Calculated properties

crystal & system & functional & remark & ¹⁷O quadrupolar coupling constant C_Q [MHz] & EFG asymmetry parameter η \\
\hline
amorphous InGaZnO4 of low density (4.75 g/cm³) & O atom (bonded to 1 In, 1 Ga and 1 Zn; 3.31 Å from the defect) at an O vacancy (charge 0; the missing O was bonded to 1 In and 3 Zn; nearest metals Zn at 1.6 Å, In at 1.6 Å, Zn at 2.3 Å, Zn at 3.0 Å and Zn at 3.1 Å) & r2SCAN & such values missed their lab check; a learned potential made the glass; includes a lasting rearrangement of the glass & 4.39 & 0.66 \\